Computed values

a 5-atom Fe cluster on Cu(100), lowest heaped or upright form by r2SCAN+rVV10 → shortest intracluster Fe–Fe distance 2.39 Å, closest contact with a surface Cu atom 2.51 Å, q$_{B}$(cluster) 0.82 e, net Hirshfeld spin moment of the cluster 15.7 Bohr magnetons, binding energy of the cluster to the surface, relative to the free cluster in the same frozen geometry (positive if bound) 8.64 eV
Fe_5 cluster on clean Si-Co-Si-trilayer-terminated CoSi$_{2}$(111), lowest flat-lying form by r2SCAN+rVV10 (remark: the flat form isn't level) → shortest intracluster Fe–Fe distance 2.38 Å, closest contact with a surface Si atom 2.28 Å, q$_{B}$(cluster) 0.83 e, net Hirshfeld spin moment of the cluster 13.1 Bohr magnetons, binding energy of the cluster to the surface, relative to the free cluster in the same frozen geometry (positive if bound) 17.02 eV